Computed values

Mo3Ni2Pt4 (space group C2/m) by r2SCAN => interband ε2 (3 eV) 29, interband ε2 (5 eV) 8.7
Ca3CuAl3Ge2 (space group No. 189) by r2SCAN => interband ε2 (3 eV) 17, interband ε2 (5 eV) 6.2
Sc3PS2 (space group No. 164) by r2SCAN => interband ε2 (0.5 eV) 2.8, interband ε2 (0.75 eV) 1.4, interband ε2 (1 eV) 1.1, interband ε2 (1.25 eV) 0.98, interband ε2 (1.5 eV) 1.1, interband ε2 (2 eV) 2.0
Ni5Al3Si2 (space group No. 63) by r2SCAN => interband ε2 (0.5 eV) 41, interband ε2 (0.75 eV) 35, interband ε2 (1 eV) 30, interband ε2 (1.25 eV) 25, interband ε2 (1.5 eV) 17, interband ε2 (2 eV) 11
Ba3Ag2Al7 (space group No. 166) by r2SCAN => interband ε2 (3 eV) 13, interband ε2 (5 eV) 4.3
SrHf4S8 (space group No. 166) by r2SCAN => interband ε2 (3 eV) 9.3, interband ε2 (5 eV) 2.8
Ca2AgAu2 (space group No. 71) by r2SCAN => interband ε2 (3 eV) 4.6, interband ε2 (5 eV) 4.7
Pd3Bi2Se2 (space group No. 199) by r2SCAN => interband ε2 (0.5 eV) 48, interband ε2 (0.75 eV) 47, interband ε2 (1 eV) 40, interband ε2 (1.25 eV) 28, interband ε2 (1.5 eV) 21, interband ε2 (2 eV) 17
CaLa2GeN (space group P4/mmm) by r2SCAN => interband ε2 (3 eV) 13, interband ε2 (5 eV) 8.1
ZrPd2In2 (space group Pmmn) by r2SCAN => interband ε2 (3 eV) 13, interband ε2 (5 eV) 8.6
wurtzite InBi by r²SCAN+rVV10 => interband ε2 (3 eV) 15, interband ε2 (5 eV) 8.0
Ru2RhGa3 (space group No. 123) by r2SCAN => interband ε2 (0.5 eV) 44, interband ε2 (0.75 eV) 22, interband ε2 (1 eV) 13, interband ε2 (1.25 eV) 10, interband ε2 (1.5 eV) 9.0, interband ε2 (2 eV) 9.4
Sn2SbSe (space group P4mm) by r²SCAN+rVV10 => interband ε2 (3 eV) 14, interband ε2 (5 eV) 4.9
LaZn11Al (space group No. 12) by r2SCAN => interband ε2 (3 eV) 14, interband ε2 (5 eV) 5.3
TaIr2 (space group No. 65) by r2SCAN => interband ε2 (3 eV) 30, interband ε2 (5 eV) 16
ScMn2B2 (space group No. 139) by r2SCAN => interband ε2 (0.5 eV) 48, interband ε2 (0.75 eV) 28, interband ε2 (1 eV) 21, interband ε2 (1.25 eV) 19, interband ε2 (1.5 eV) 17, interband ε2 (2 eV) 29
MgHf4In5 (space group No. 123) by r2SCAN => interband ε2 (3 eV) 19, interband ε2 (5 eV) 9.0
DyRh2B2C (space group I4/mmm) by r2SCAN => interband ε2 (3 eV) 15, interband ε2 (5 eV) 6.9
Pu (space group No. 194) by r2SCAN => interband ε2 (3 eV) 21, interband ε2 (5 eV) 7.9
Co2NiAl3 (space group No. 123) by r2SCAN => interband ε2 (3 eV) 9.0, interband ε2 (5 eV) 10
Zr4Rh3Cu (space group Pmmm) by r2SCAN => interband ε2 (3 eV) 9.3, interband ε2 (5 eV) 12
Rh5Zn2SiB2 (space group P4/mbm) by r2SCAN => interband ε2 (0.5 eV) 40, interband ε2 (0.75 eV) 35, interband ε2 (1 eV) 38, interband ε2 (1.25 eV) 27, interband ε2 (1.5 eV) 21, interband ε2 (2 eV) 18
CaHfSb2 (space group R3m) by r²SCAN+rVV10 => interband ε2 (3 eV) 9.9, interband ε2 (5 eV) 8.7
La4AgZn (space group P4/mmm) by r2SCAN => interband ε2 (0.5 eV) 52, interband ε2 (0.75 eV) 43, interband ε2 (1 eV) 35, interband ε2 (1.25 eV) 31, interband ε2 (1.5 eV) 27, interband ε2 (2 eV) 22
Mo2Fe3Ge (space group No. 166) by r2SCAN => interband ε2 (0.5 eV) 78, interband ε2 (0.75 eV) 62, interband ε2 (1 eV) 42, interband ε2 (1.25 eV) 34, interband ε2 (1.5 eV) 30, interband ε2 (2 eV) 26
Ba2Pd4BiAs3 (space group No. 115) by r2SCAN => interband ε2 (0.5 eV) 87, interband ε2 (0.75 eV) 36, interband ε2 (1 eV) 30, interband ε2 (1.25 eV) 19, interband ε2 (1.5 eV) 13, interband ε2 (2 eV) 6.5
HfCuIn (space group Cmcm) by r2SCAN => interband ε2 (0.5 eV) 34, interband ε2 (0.75 eV) 25, interband ε2 (1 eV) 28, interband ε2 (1.25 eV) 23, interband ε2 (1.5 eV) 22, interband ε2 (2 eV) 23
Sr2Ni3CuAs4 (space group No. 115) by r2SCAN => interband ε2 (0.5 eV) 59, interband ε2 (0.75 eV) 46, interband ε2 (1 eV) 32, interband ε2 (1.25 eV) 16, interband ε2 (1.5 eV) 12, interband ε2 (2 eV) 5.7
Ca2NiIn3 (space group Pmm2) by r2SCAN => interband ε2 (0.5 eV) 42, interband ε2 (0.75 eV) 37, interband ε2 (1 eV) 18, interband ε2 (1.25 eV) 16, interband ε2 (1.5 eV) 22, interband ε2 (2 eV) 19
LaYAg2 (space group No. 123) by r2SCAN => interband ε2 (3 eV) 7.2, interband ε2 (5 eV) 5.4
MgRhBi (space group No. 216) by r2SCAN => interband ε2 (0.5 eV) 40, interband ε2 (0.75 eV) 35, interband ε2 (1 eV) 13, interband ε2 (1.25 eV) 7.6, interband ε2 (1.5 eV) 5.2, interband ε2 (2 eV) 9.9
Zn2InAs2 (space group No. 164) by r2SCAN => interband ε2 (3 eV) 28, interband ε2 (5 eV) 7.8